Simulation summary

formula	symmetry	system	method	remark	result
hydroxyl-covered monoclinic HfO2(-111) with OH densities of 2.3 nm⁻² (terminal) and 2.3 nm⁻² (bridging)	-	C atom (bonded to H and 2 C; one of 3 alike) of intact adsorbed MgCp2, coverage 0.76 per nm²	PBEsol ΔSCF on r²SCAN+rVV10 geometries	not checked against measurements; partly dissociated, with a bond stretched by over 18%	ΔBE(C 1s) vs. C bonded to H, 2 C and Mg in MgCp2(g) -1.75 eV
amorphous SiO2 with 4.1 Si-CH3 groups/nm²	-	C atom (in a molecule with no bond to the surface; bonded to H, C and N; 1.4 Å below the adsorbate-free surface's top heavy atom) of intact adsorbed imidazole, coverage 0.69 per nm²	r²SCAN ΔSCF on r²SCAN+rVV10 geometries	not checked against measurements; one small patch, and a learned potential made the glass	core-level C 1s binding-energy shift (relative to C bonded to H, C and N in gaseous imidazole, 1.37 and 1.37 Å from its heavy neighbours) -1.41 eV; initial-state part of the C 1s shift (relative to C bonded to H, C and N in gaseous imidazole, 1.37 and 1.37 Å from its heavy neighbours) -0.45 eV; final-state (screening) part of the C 1s shift (relative to C bonded to H, C and N in gaseous imidazole, 1.37 and 1.37 Å from its heavy neighbours) -0.96 eV
bare Si(100), with buckled dimers (p(2×2))	-	C atom (bonded to 2 H, C and Ga; C-C 1.52 Å, C-Ga 2.04 Å) of intact adsorbed GaEt3, coverage 0.85 per nm²	r²SCAN ΔSCF on r²SCAN+rVV10 geometries	not checked against measurements; at best metastable, as a reacted form is lower	core-level C 1s binding-energy shift (relative to C bonded to 2 H, C and Ga in gaseous GaEt3) -1.37 eV; initial-state part of the C 1s shift (relative to C bonded to 2 H, C and Ga in gaseous GaEt3) 0.92 eV; final-state (screening) part of the C 1s shift (relative to C bonded to 2 H, C and Ga in gaseous GaEt3) -2.29 eV
Ru(0001), with a quarter layer of O in hcp hollows (2×2)	-	C atom (in C9H9O3Ru; bonded to 2 H, C and Ru; C-C 1.43 Å, C-Ru 2.23 Å) of the adsorbed product of the step Ru(dmbd)(CO)3 → C9H9O3Ru* + H* (Ru(dmbd)(CO)3 dissociates at a C-H bond of one of the diene's methyls; dmbd = 2,3-dimethylbutadiene), coverage 0.99 per nm²	r²SCAN ΔSCF on r²SCAN+rVV10 geometries	not checked against measurements; the product may have lower forms	core-level C 1s binding-energy shift (relative to C bonded to 2 H, C and Ru in gaseous Ru(dmbd)(CO)3, after adding the adsorbate-free surface's work function) -1.26 eV; initial-state part of the C 1s shift (relative to C bonded to 2 H, C and Ru in gaseous Ru(dmbd)(CO)3, after adding the adsorbate-free surface's work function) 1.00 eV; final-state (screening) part of the C 1s shift (relative to C bonded to 2 H, C and Ru in gaseous Ru(dmbd)(CO)3, after adding the adsorbate-free surface's work function) -2.26 eV
α-Al2O3	R-3c	C on O's site next to C on O's site, charge +2, atom: C with 1 C at 1.25 Å and 3 Al at 2.01 to 2.13 Å, part of the defect	r²SCAN ΔSCF	such values missed their lab check; less sure, as charge may have moved towards the hole	ΔE_B(C 1s) relative to C_Al (q = +1) -7.00 eV; core-hole screening contribution to the C 1s binding-energy shift with respect to substitutional C_Al with charge +1 -0.59 eV
bare Mo(110) surface	-	C atom (bonded to 2 H, C and Ga, and to Mo of the surface; one of 2 alike) of intact adsorbed GaEt3, coverage 0.89 per nm²	RPBE ΔSCF on r²SCAN+rVV10 geometries	not checked against measurements; at best metastable, as a reacted form is lower	core-level C 1s binding-energy shift (relative to C bonded to 2 H, C and Ga in gaseous GaEt3, after adding the adsorbate-free surface's work function) -1.24 eV
bare Ge(100), with buckled dimers (p(2×2))	-	C atom (in C2H6N; bonded to 3 H and N; one of 2 alike) of the adsorbed product of the step Hf(NMe2)4 → Hf(NMe2)3* + NMe2*, coverage 0.78 per nm²	PBEsol ΔSCF on r²SCAN+rVV10 geometries	not checked against measurements; the product may have lower forms	core-level shift (CLS) of C 1s referenced to the C atom with 3 H and one N as nearest neighbors in an isolated Hf(NMe2)4 molecule -1.02 eV
bare a-InGaZnO4 surface	-	C atom (bonded to 3 H and N; C-N 1.47 Å) of intact adsorbed Sn(NMe2)4, coverage 0.86 per nm²	PBEsol ΔSCF on r²SCAN+rVV10 geometries	not checked against measurements; one small patch, and a learned potential made the glass	C 1s XPS peak shift in binding energy, referenced to the C site bonded to 3 H and N in the gas-phase TDMASn precursor 0.59 eV
SiO2 on 4H-SiC(11-20)	-	C atom (bonded to 4 Si at 1.75 to 1.93 Å; 1.7 Å from the defect's centre; 2.3 Å into the 4H-SiC from the interface) at a Si dangling bond (backed by three C) (charge +1; 1.1 Å into the 4H-SiC from the interface) in a stack	PBEsol ΔSCF on HSE06 geometries	atoms' shifts narrowly missed their lab check; one small model of the interface	E_B(C 1s) − ⟨E_B⟩(C 1s inside defect-free 4H-SiC) 0.88 eV; C 1s core-level shift in the initial-state approximation, relative to the average for atoms inside the 4H-SiC in the absence of the defect 0.83 eV; total minus initial-state C 1s core-level shift, both referenced to the mean line inside defect-free 4H-SiC 0.05 eV
bare Al(111)	-	C atom (bonded to H, N and C; one of 2 alike) of intact adsorbed pyridine, coverage 0.91 per nm²	RPBE ΔSCF on r²SCAN+rVV10 geometries	not checked against measurements	core-level C 1s binding-energy shift (relative to C bonded to H, N and C in gaseous pyridine, after adding the adsorbate-free surface's work function) -2.00 eV
bare C54-TiSi2(001)	-	C atom (bonded to 3 H and Ga) of intact adsorbed GaMe3, coverage 0.64 per nm²	r²SCAN ΔSCF on r²SCAN+rVV10 geometries	not checked against measurements; the thin slab distorts; the surface is metastable, as it has a lower form; at best metastable, as a reacted form is lower	E_B(C 1s) + Φ(adsorbate-free surface) − E_B(C 1s, C bonded to 3 H and Ga in gas-phase GaMe3) -2.27 eV; initial-state part of the C 1s shift (relative to C bonded to 3 H and Ga in gaseous GaMe3, after adding the adsorbate-free surface's work function) -0.09 eV; final-state (screening) part of the C 1s shift (relative to C bonded to 3 H and Ga in gaseous GaMe3, after adding the adsorbate-free surface's work function) -2.18 eV
(0001) face of beta-Si3N4 bearing 6.0 NH2 and 6.0 NH species per square nanometre	-	C atom (in C13H17HfO; bonded to H, 2 C and Hf; one of 8 alike) of the adsorbed product of the step N-H* + Hf(MeCp)2Me(OMe) → N-Hf(MeCp)2(OMe)* + CH4, coverage 0.67 per nm²	PBEsol ΔSCF on r²SCAN+rVV10 geometries	not checked against measurements; the product may have lower forms	core-level C 1s binding-energy shift (relative to C bonded to H, 2 C and Hf in gaseous Hf(MeCp)2Me(OMe), 1.42, 1.42 and 2.50 Å from its heavy neighbours) -1.05 eV
bare Cu(111)	-	C atom (in C4FeO4; bonded to O and Fe, and to Cu of the surface; one of 2 alike) of reacted Fe(CO)5 (split into C4FeO4 (on Cu) and CO (on Cu)), coverage 1.14 per nm²	PBEsol ΔSCF on r²SCAN+rVV10 geometries	not checked against measurements; other products may be lower	core-level C 1s binding-energy shift (relative to C bonded to O and Fe in gaseous Fe(CO)5, the mean over its unlike such atoms, after adding the adsorbate-free surface's work function) -3.13 eV
beta-gallium sesquioxide	-	interstitial C, charge +2, atom: C with 2 O at 1.27 to 1.31 Å and 1 Ga at 1.96 Å, part of the defect	HSE06 ΔSCF on r²SCAN geometries	such values missed their lab check	C 1s core-level binding energy shift relative to interstitial C in charge state +4 -3.44 eV
bare W(110)	-	C atom (in CO; bonded to O, and to 3 W of the surface) of the adsorbed product of the step Mo(CO)6 → Mo(CO)5* + CO*, coverage 0.88 per nm²	RPBE ΔSCF on r²SCAN+rVV10 geometries	not checked against measurements; the product may have lower forms	chemical shift ΔE_b of the C 1s photoelectron line after adding the work function of the surface without adsorbates, taking C attached to O and Mo in gas-phase Mo hexacarbonyl as zero -3.73 eV
clean NiSi(010) slab (Miller indices referred to the Pnma cell with b shortest)	-	C atom (bonded to O and 2 C, and to Si of the surface) of intact adsorbed acetone, coverage 0.89 per nm²	PBEsol ΔSCF on r²SCAN+rVV10 geometries	not checked against measurements; the thin slab distorts; the surface is metastable, as it has a lower form	core-level C 1s binding-energy shift (relative to C bonded to O and 2 C in gaseous acetone, after adding the adsorbate-free surface's work function) -3.48 eV
bare Co(0001) surface	-	C atom (bonded to N and 2 C) of intact adsorbed aniline, coverage 1.19 per nm²	RPBE ΔSCF on r²SCAN+rVV10 geometries	not checked against measurements	core-level C 1s binding-energy shift (relative to C bonded to N and 2 C in gaseous aniline, after adding the adsorbate-free surface's work function) -0.61 eV
bare RuAl(110)	-	C atom (in CHO2; bonded to 2 O, and to 2 Ru of the surface) of reacted HCOOH (split into CHO2 (on Al and Ru) and H (on Ru)), coverage 1.00 per nm²	PBEsol ΔSCF on r²SCAN+rVV10 geometries	not checked against measurements; other products may be lower	E_B(C 1s) + φ(adsorbate-free surface) − E_B(C 1s of gaseous HCOOH, site bonded to H and 2 O) -4.10 eV
Ir(111) with one fcc-bound O atom per four top-layer Ir atoms (2×2 periodicity)	-	C atom (bonded to H, 2 C and Co; one of 5 alike) of intact adsorbed CoCp(CO)2, coverage 0.98 per nm²	PBEsol ΔSCF on r²SCAN+rVV10 geometries	not checked against measurements; partly dissociated, with a bond stretched by over 18%; at best metastable, as a reacted form is lower; a bond of the surface opens	core-level C 1s binding-energy shift (relative to C bonded to H, 2 C and Co in gaseous CoCp(CO)2, after adding the adsorbate-free surface's work function) -1.31 eV